At the r2SCAN+rVV10 level, the reaction O-H* + TiCl4 → O-TiCl3* + HCl at a full inhibitor layer of aniline (bound by aniline + OH* → C6H6N* + H2O; 2.7 per nm²) on a-TiO2 slab with 4.1 surface OH per nm² (1.46 nm² periodic slab model) (remark: one patch of a glass that a learned potential made) shows a Bader charge on the reacting H atom in the transition state of 0.36 e, a Bader charge on the reacting Ti atom in the transition state of 2.13 e and a Bader charge on the reacting Cl atom in the transition state of -0.35 e. At the r2SCAN+rVV10 level, tetragonal (P42/nmc) HfO2 with Sr on 6.25% of the cation sites and compensating vacancies on 3.12% of the O sites (stress-free, one quasi-random Hf30Sr2O62 cell) (remark: the tetragonal cell is distorted, and is tetragonal only on average) shows a mass per unit volume of 10.104 g/cm³ and an effective polar phonon frequency ω_eff of 227 cm-1. According to optB88-vdW//r2SCAN+rVV10, the reaction O-H* + HfCpCl3 → O-Hf(C5H5)Cl2* + HCl (HfCpCl3 = trichloro(cyclopentadienyl)hafnium) at a full inhibitor layer of acetic acid (bound by AcOH + OH* → C2H3O2* + H2O; 3.4 per nm²) on a-SiO2 slab with 4.1 surface OH per nm² (1.45 nm² periodic slab model) (remark: not checked against measurements; one patch of a glass that a learned potential made; the slab has a lower form) has an energy of the adsorbed products relative to the separated reactants of 0.46 eV. At the LAK on r2SCAN geometries level, an O atom (neighbours Ga at 1.80 Å (which has 4 O), Ga at 1.85 Å (4 O), Zn at 2.06 Å (4 O); 3.22 Å from the defect) at an O vacancy (charge +2; the missing O was bonded to 2 Ga and 1 Zn; nearest metals Ga at 1.8 Å, Zn at 2.0 Å, Ga at 2.7 Å, Zn at 3.0 Å and Zn at 3.5 Å) in amorphous In-Ga-Zn oxide (In:Ga:Zn = 1:3:6) (remark: such values missed their lab check; a learned potential made the glass; includes a lasting rearrangement of the glass; the sign means little, as η is near 1) shows a NQCC C_Q for ¹⁷O of 4.87 MHz and a ηQ of 0.93. According to rev-vdW-DF2//r2SCAN+rVV10, the reaction Si(OH)(OtBu)3 → C12H27O4Si* + H* (by O-H scission; Si(OH)(OtBu)3 = tris(tert-butoxy)(hydroxy)silane) on bare Ru(0001) (1.01 nm² cell) (remark: r2SCAN+rVV10 missed its lab check on barriers; crowded by its periodic images) has an Ea from the adsorbed state of 0.53 eV and a transition-state level, with the zero of energy at the separated reactants of -0.86 eV. At the rev-vdW-DF2 level, Cu(CH3CH(CH2)NC(CH3)NCH(CH3)CH3) adsorbed on Al-terminated θ-CuAl2(001) (remark: this method missed its lab check) shows a formation energy ΔEf with respect to solid copper and gaseous CH4, NH3 and H2 of 5.57 eV. At the r2SCAN+rVV10 level, a free-standing (101) film of 10 cation layers cut from polar orthorhombic (Pca21) Hf0.5Zr0.5O2 (polar axis c, Hf and Zr in alternate planes, bare) (remark: not checked against measurements) shows an avg. bond length (cation layer no. 1 from the +P surface) of 2.064 Å, an avg. bond length (cation layer no. 2 from the +P surface) of 2.128 Å, an avg. bond length (cation layer no. 3 from the +P surface) of 2.135 Å, an avg. bond length (cation layer no. 4 from the +P surface) of 2.126 Å, an avg. bond length (cation layer no. 5 from the +P surface) of 2.130 Å and an avg. bond length (cation layer no. 6 from the +P surface) of 2.126 Å. According to DFT-r2SCAN, LuNiGe3 (space group Cmmm) (r2SCAN-optimized geometry with lattice parameters c < a < b) has a ρ₀λ product along a (constant mean free path approximation) of 15.0 ×10⁻¹⁶ Ω m², a resistivity–mean free path product for transport along b, constant-λ approximation of 54.2 ×10⁻¹⁶ Ω m², a c-axis ρ₀λ figure of merit in the constant-mean-free-path approximation of 16.4 ×10⁻¹⁶ Ω m² and a resistivity-mean free path product ρλ in the constant-λ approximation (from the orientationally averaged conductivity) of 20.5 ×10⁻¹⁶ Ω m².